DFT results

[r2SCAN meta-GGA] interfacial Sn in the Mo(110)/Si3N4(0001) coincidence interface (beta polymorph of Si3N4), one solute per 1.05 nm² of interface, lattice-matched at 15:2 surface cells with a 19.5° twist, mismatch strain of 3.6% and 1.5% taken up by Si3N4 (remark: not checked against measurements; an idealized interface, with no sites tried inside the Si3N4): segregation energy at the most stable site, relative to a substitutional site in bulk Mo (negative = favorable segregation) = -1.11 eV
[r2SCAN meta-GGA] P at the coincidence interface of Mo(110) with Si-terminated 3C-SiC(111), substituting for Mo 1.3 Å from the interface plane, one solute atom per 0.84 nm², matched at 6:5 surface cells, rotated by 19.5°, SiC strained by 2.3% and 0.2% (remark: not checked against measurements; an idealized interface, with no sites tried inside the SiC; the solute relaxes over 1 Å off that site): ΔE_seg (bulk Mo substitutional reference, negative = exothermic segregation) = -0.79 eV
[r2SCAN meta-GGA] Ti at the Σ7 (321)[-111] symmetric tilt grain boundary in bcc Mo, one solute atom per 0.93 nm² (remark: this method missed its lab check): segregation energy at the most stable site, relative to a substitutional site in bulk Mo (negative = favorable segregation) = 0.01 eV
[RPBE] Ta at the Mo(110)/TiN(111) coincidence interface with N-terminated TiN, one solute per 0.98 nm² of interface, lattice-matched at 14:13 surface cells with a 0.8° twist, mismatch strain of 0.2% and -2.7% taken up by TiN (remark: not checked against measurements; an idealized interface, with no sites tried inside the TiN): segregation energy at the most stable site, relative to a substitutional site in bulk Mo (negative = favorable segregation) = -0.55 eV
[r2SCAN meta-GGA] Ni at the coincidence interface of Mo(110) with O-terminated α-quartz SiO2(0001), one solute atom per 1.19 nm², matched at 17:6 surface cells, rotated by 4.7°, SiO2 strained by -0.9% and -4.3% (remark: not checked against measurements; an idealized interface, with no sites tried inside the SiO2; the partner has distorted): segregation energy at the most stable site, relative to a substitutional site in bulk Mo (negative = favorable segregation) = -1.41 eV
[r2SCAN meta-GGA] Ti-segregated Mo(110)/Ru(0001) coincidence interface, Mo site, d = 1.2 Å from interface, 1.05 nm²/solute atom, surface cells 15:16, twist θ = 24.7°, ε(Ru) = 3% and 0.9% (remark: not checked against measurements; an idealized interface, with no sites tried inside the Ru): ΔE_seg (bulk Mo substitutional reference, negative = exothermic segregation) = -0.10 eV
[r2SCAN meta-GGA] Al at the Mo(110)/N-terminated wurtzite AlN(000-1) coincidence interface, solute replacing the most open Mo atom, one per 0.84 nm², 6:5 surface-cell coincidence, 19.5° rotation, strain on AlN 1.4% and -0.6% (remark: not checked against measurements; an idealized interface, with no sites tried inside the AlN): ΔE_seg (bulk Mo substitutional reference, negative = exothermic segregation) = 0.04 eV
[r2SCAN meta-GGA] W-segregated Mo(110)/Ti(0001) coincidence interface, solute in its most stable interstice, coverage 1 atom per 1.05 nm², 15 surface cells matched to 14, twisted by 0.4°, Ti lattice strained 1.4% and -0.6% (remark: not checked against measurements; an idealized interface, with no sites tried inside the Ti; the partner has distorted; a lower, rearranged form isn't counted): ΔE_seg (bulk Mo substitutional reference, negative = exothermic segregation) = -0.49 eV